Computed values

crystal, space group, system, method, remark, result
a free-standing (0001) film of 6 cation layers cut from wurtzite (P63mc) AlN, -, "2×2 cell, with 3 × (OH⁻ added on the positive face and H⁺ added on the negative face) per 33 Å² cell", r²SCAN+rVV10, not checked against measurements, mean bond length in cation layer 1 (counted from the polarization's positive face) 1.937 Å; mean bond length in cation layer 2 (counted from the polarization's positive face) 1.877 Å; mean bond length in cation layer 3 (counted from the polarization's positive face) 1.890 Å; mean bond length in cation layer 4 (counted from the polarization's positive face) 1.890 Å; mean bond length in cation layer 5 (counted from the polarization's positive face) 1.890 Å; mean bond length in cation layer 6 (counted from the polarization's positive face) 1.876 Å
"substrate-free ZrO2 film with a thickness of 6 cation layers, cut parallel to the (100) plane of the polar Pca21 crystal", -, "polar axis c, 1×2 cell, bare, doped with 1 Al for Zr and 1 interstitial H per 51 Å² cell, dopants in the outermost cation layer", one-shot HSE06 on r²SCAN+rVV10 orbitals and geometries, not checked against measurements; the doped film is only metastable, solution energy (taking up corundum and H2O and giving off monoclinic ZrO2) -1.047 eV per Al
monoclinic Al7 In1 N8, Cm, "titanium incorporated on the aluminum sublattice (Ti_Al), alloy with ordered site occupancy, 4b crystallographic site with 4 adjacent nitrogen atoms, 1.90 Å away on average", DD-RSH-CAM, -, "distance from the Ti atom to its nearest neighbour, N (charge +1) 1.89 Å; displacement of the Ti atom from the lattice site (charge +1) 0.03 Å; distance from the Ti atom to its nearest neighbour, N (charge 0) 1.98 Å; displacement of the Ti atom from the lattice site (charge 0) 0.07 Å; distance from the Ti atom to its nearest neighbour, N (charge -1) 2.11 Å; displacement of the Ti atom from the lattice site (charge -1) 0.13 Å"
dissociation of RhO(hfac)* into RhO* and hfac* on Rh(111), -, hfac: hexafluoroacetylacetonate, optB88-vdW//rev-vdW-DF2, this method puts whole depositions too far uphill, reaction energy (each species adsorbed separately) 0.61 eV